formula, case, functional, remark, "heaped or upright form energy, taken relative to the flat-lying form [eV]"
a 5-atom W cluster on bare monoclinic ZrO2(-111), unreacted with the surface, rev-vdW-DF2, the same calculation in r2SCAN+rVV10 missed its lab check; rests on an intact structure that is metastable against reacting with the surface, -1.16
a 4-atom Pd cluster on bare RuO2(110), unreacted with the surface, r²SCAN+rVV10, this method missed its lab check; the slab's magnetism may be an artefact, 0.37
"2-atom Fe nanocluster on the CH3-capped Si(111) surface, one CH3 per top Si atom", unreacted with the surface, PBEsol, the same calculation in r2SCAN+rVV10 missed its lab check; an atom lies within the surface; the lowest form lies wholly beneath the top layer; the flat form isn't level, 1.48
Pt_4 on single-layer MoSe2, unreacted with the surface, rev-vdW-DF2, the same calculation in r2SCAN+rVV10 missed its lab check, -1.29
Mg 6-atom cluster on α-cristobalite SiO2(101) with 4.9 F per square nanometre, unreacted with the surface, r²SCAN+rVV10, this method missed its lab check; the flat form isn't level, -0.66
"supported Pt_2 cluster on NH2- and NH-covered β-Si3N4(10-10) (4.5 and 4.5 per nm², respectively)", unreacted with the surface, HSE06+D3(BJ)//r²SCAN+rVV10, the same calculation in r2SCAN+rVV10 missed its lab check; may include a change of the surface itself; an atom lies within the surface; a lower flat form between the capping groups may have been missed, 0.16
Nb_5 cluster on the clean TaC(100) surface, unreacted with the surface, RPBE, the same calculation in r2SCAN+rVV10 missed its lab check, -0.15
5-atom Fe nucleus on a substrate-free MoS2 monolayer with one S vacancy for every 16 top S sites, unreacted with the surface, PBEsol, the same calculation in r2SCAN+rVV10 missed its lab check; the flat form isn't level, -1.13
a 2-atom Au cluster on monolayer 1T-SnS2, unreacted with the surface, rev-vdW-DF2, the same calculation in r2SCAN+rVV10 missed its lab check, -0.01
Mg5 cluster on Al(111), unreacted with the surface, r²SCAN+rVV10, this method missed its lab check, 0.43
Fe_3 cluster on the clean GaAs(110) surface, unreacted with the surface, r²SCAN+rVV10, this method missed its lab check; an atom lies within the surface; rests on an intact structure that is metastable against reacting with the surface; its magnetic state differs between methods, -0.45
Zn_4 cluster on the clean InP(110) surface, unreacted with the surface, rev-vdW-DF2, "the same calculation in r2SCAN+rVV10 missed its lab check; the heaped form may be barely stable, or a saddle; the flat form isn't level", 0.53
Sn3 cluster on Rh(111), unreacted with the surface, r²SCAN+rVV10, this method missed its lab check; the program warned about an electronic state; the slab's magnetism may be an artefact, 2.44
Re5 cluster on Ta(110), unreacted with the surface, RPBE, the same calculation in r2SCAN+rVV10 missed its lab check, 1.92
In_4 adsorbed on pristine rutile TiO2(110), unreacted with the surface, HSE06+D3(BJ)//r²SCAN+rVV10, "the same calculation in r2SCAN+rVV10 missed its lab check; a larger cell may hold a lower, longer shape; the program warned about an electronic state; depends on the slab's thickness", 0.45
Re_6 on single-layer MoTe2, unreacted with the surface, r²SCAN+rVV10, this method missed its lab check; rests on an intact structure that is metastable against reacting with the surface, -3.47